crystal, space group, functional, remark, mixing energy relative to Pd2Ni and Pd2Pt in the C2/m structure [meV atom⁻¹]
Pd8Ni3Pt, P1, HSE06, doubtful: it includes the strain energy of another functional's geometry, -32.50
Pt3NiPd8, P1, r²SCAN, doubtful: the cell and its end members may not have kept one structure, 22.91